{"compound": "PbCdSe2", "space_group": "R3m", "method": "HSE06 hybrid DFT", "calculated widest gap near the Fermi level [eV]": 1.696, "calculated gap between filled and empty levels [eV]": 1.696}
{"compound": "CaPb2Te3", "space_group": "Immm", "system": "(010) surface, 6.4 Å film", "method": "vdW-DF3-opt1", "remark": "doubtful: it includes the strain energy of another functional's geometry", "surface energy [J/m2]": 0.3}
{"compound": "Zn₂SiO₅", "space_group": "Imm2, #44", "system": "B-on-Si substitution, substituted fraction x = 1/4", "method": "r2SCAN meta-GGA", "substitution energy [eV]": 3.4}
{"compound": "MnNi₂(001)", "space_group": "I4₁/amd, #141", "system": "slab thickness = 10.8 Å", "method": "DFT-LDA", "work function [eV]": 4.9}
{"compound": "ZrIr₂Pt", "space_group": "P4/mmm, #123", "system": "neutral Pt vacancy defect, cell size N_atoms = 32", "method": "r2SCAN meta-GGA", "mean outward shift of the defect site's first shell of neighbours [Å]": -0.033, "largest shift of a host atom [Å]": 0.089}
{"compound": "HfRh3Ge2", "space_group": "P63/mmc", "system": "neutral Rh vacancy (14-fold site), 36-atom cell", "method": "r²SCAN+D3(BJ)", "density of states within about 0.4 eV of the Fermi level [states/eV per atom]": 0.376}
{"compound": "Al₁₂Si", "space_group": "Im3̄, #204", "method": "DFT (PBEsol)", "formation energy [eV/atom]": 0.1}
{"compound": "B2 VRu", "space_group": "Pm-3m", "system": "Pb substituting for V, 1 in 16", "method": "MS-PBEl", "remark": "doubtful: it includes the strain energy of another functional's geometry", "substitution energy [eV]": 1.8}
{"compound": "Sn₂Ge₄SeTe₅", "space_group": "Pm, #6", "system": "Bi-on-Ge substitution (next to 6 Te), substituted fraction x = 1/8", "method": "r2SCAN meta-GGA", "remark": "doubtful: the cells may differ in a second way, such as a distortion that only some of them made, so their differences needn't come from the stated change", "lattice constant a [Å]": 4.532, "lattice constant b [Å]": 4.214, "lattice constant c [Å]": 18.92, "mean distance from the doped site to its 6 nearest neighbours [Å]": 3.237, "change in volume per atom [%]": 1.545}
{"compound": "Hf₄Zr₂C₃N₃", "space_group": "Pmm2, #25", "system": "neutral Hf vacancy defect (site 4 of 4), cell size N_atoms = 24", "method": "HSE06 hybrid DFT", "density of states within about 0.4 eV of the Fermi level [states/eV per atom]": 0.115}
{"compound": "chalcopyrite CdSnAs2", "space_group": "I-42d", "system": "Ni substituting for Sn, 1 in 8", "method": "PBEsol+DMFT", "largest lasting moment of a d shell in the paramagnet [μB]": 0.036, "largest instantaneous moment of a d shell [μB]": 0.651}
{"compound": "Au₂CdO₄", "space_group": "I4₁/a, #88", "method": "MACE-MPA-0 (machine-learned potential)", "volume [Å³/atom]": 13}
{"compound": "barium disilicide (BaSi₂)", "space_group": "P6/mmm, #191", "system": "K-on-Ba substitution, substituted fraction x = 1/12", "method": "MACE-MPA-0 (machine-learned potential)", "substitution energy [eV]": 1.3}
{"compound": "BaCaMn2O5", "space_group": "P4/mmm", "system": "Na substituting for Ca, 1 in 4", "method": "r2SCAN meta-GGA", "remark": "not the ground state", "lattice constant a [Å]": 3.854, "lattice constant c [Å]": 7.516, "mean distance from the doped site to its 8 nearest neighbours [Å]": 2.510, "change in volume per atom [%]": -1.110}
{"compound": "Ba₂Pd₆GeAs(112̄0)", "space_group": "R3̄m, #166", "system": "slab thickness = 13.3 Å", "method": "DFT (PBEsol)", "work function [eV]": 3.9}
{"compound": "YScTa2Ir4Sb3P", "space_group": "Pm", "method": "HSE06 hybrid DFT", "volume [Å³/atom]": 20}
{"compound": "Sc2Rh5CuB2", "space_group": "P4/mbm", "system": "Fe substituting for Cu, 1 in 4", "method": "vdW-DF2", "remark": "doubtful: it includes the strain energy of another functional's geometry", "substitution energy [eV]": -0.2}
{"compound": "TaSn₂(0001)", "space_group": "P6₄22, #181", "system": "slab thickness = 14.8 Å", "method": "r²SCAN+SOC", "density of states within about 0.2 eV of the Fermi level [states/eV per atom]": 0.662}
{"compound": "Cu₄InSb", "space_group": "F4̄3m, #216", "method": "LC-ωPBE", "calculated gap between filled and empty levels [eV]": 0.000}
{"compound": "MgNi2Ga", "system": "(110) film, about 8 Å thick", "method": "DFT (PBEsol)", "work function [eV]": 4.3}
{"compound": "Ti7Rh", "space_group": "Immm", "system": "(100) surface, 7.7 Å film", "method": "DFT (PBEsol)", "density of states within about 0.2 eV of the Fermi level [states/eV per atom]": 1.527}
{"compound": "Sc₄SbTe₄", "space_group": "C2/m, #12", "method": "SG4", "density of states within about 0.4 eV of the Fermi level [states/eV per atom]": 0.358}
{"compound": "Hf₃TaS₇Se", "space_group": "P3m1, #156", "system": "neutral Hf vacancy defect (site 3 of 3), cell size N_atoms = 36", "method": "rVV10", "density of states within about 0.4 eV of the Fermi level [states/eV per atom]": 0.320}
{"compound": "Sc5Cu4Al", "space_group": "P4/mmm", "method": "DFT-LDA", "density of states within about 0.2 eV of the Fermi level [states/eV per atom]": 0.714}